DFT results

* BiSbSeTe2 in Pm, sheet, 1 layer: r2SCAN+D3(BJ) (remark: doubtful: it includes the strain energy of another functional's geometry) formation energy -0.17 eV atom⁻¹
* orthorhombic Ni₂Pt in Immm, #71: DFT-PBEsol DOS within ~0.4 eV of EF 1.416 states/eV per atom, spin polarization near EF -53.85 %, maximum atom-resolved spin moment 0.759 μB
* trigonal N₂TaW in P3m1, #156, (112̄0) slab, 6.1 Å thick: DFT-PBE work function φ 3.65 eV
* hafnium(IV) oxide, film, in (100) orientation,, thickness t ≈ 9 Å: DFT-r2SCAN valence band maximum below the vacuum level 5.23 eV